{"compound": "wurtzite GaSb", "system": "(10-10) face, 3.7 Å thin film", "method": "WC", "ionization potential (IP) [eV]": 5.00, "expt.": "GaSb (F-43m): ionisation energy 4.91 eV"}
{"compound": "CuPt-ordered InGaP2", "system": "(11-20) face, 6.0 Å thin film", "method": "DFT (PBE)", "ionization potential (IP) [eV]": 5.30}